{"compound": "Mg2TaNi3Sb3", "space_group": "Cc", "method": "r2SCAN meta-GGA", "Pugh's ductility index (B/G)": 1.56, "longitudinal speed of sound [km/s]": 5.13, "shear-wave speed c_s [km/s]": 3.02, "average acoustic velocity [km/s]": 3.35, "Debye temperature (Θ_D) [K]": 380, "minimum lattice thermal conductivity [W/(m·K)]": 0.90}